We ran HSE06 + SOC on GaAs0.875Sb0.125/In0.3125Al0.6875P on GaAs(001) and found that its electron barrier from the first layer into the second is 0.0324 eV, its hole barrier from the first layer into the second is 0.997 eV, its calculated first layer's gap is 1.06 eV and its calculated second layer's gap is 2.09 eV.